| formula | symmetry | method | result |
|---|---|---|---|
| β-Y(BH4)3 | - | DFT (r2SCAN) | average Bader charge of Y 2.16 e; average Bader charge of B 1.81 e; average Bader charge of H -0.63 e |
| Tl2PaSn2S6 | C2/m | r2SCAN+rVV10 | average Bader charge of Tl 0.63 e; average Bader charge of Pa 2.28 e; average Bader charge of Sn 1.23 e; average Bader charge of S -1.00 e |
| Y6P2Te3S | C2/m | r2SCAN+rVV10 | average Bader charge of Y 1.72 e; average Bader charge of P -2.14 e; average Bader charge of Te -1.42 e; average Bader charge of S -1.75 e |
| RaBeH4 | Ama2 | DFT (r2SCAN) | average Bader charge of Ra 1.57 e; average Bader charge of Be 1.61 e; average Bader charge of H -0.79 e |